DFT results

r2SCAN+rVV10 gives a surface Mo atom (bonded to 2 O and 10 Mo, and to S of the adsorbate; 1.1 Å below the adsorbate-free surface's top heavy atom) beside reacted HexSH (split into C6H13S (on Mo) and H (on Mo)) on Mo(110)-(2×1)-O (θ = 1/2, 3-fold hollow sites) (adsorbate coverage of 0.89 per nm²) (remark: other products may be lower) a shortest bond length Mo-O of 2.06 Å, a longest bond length Mo-O of 2.08 Å, a shortest bond length Mo-Mo of 2.70 Å, a longest bond length Mo-Mo of 3.18 Å and a bond length Mo-S (to the adsorbate) of 2.48 Å.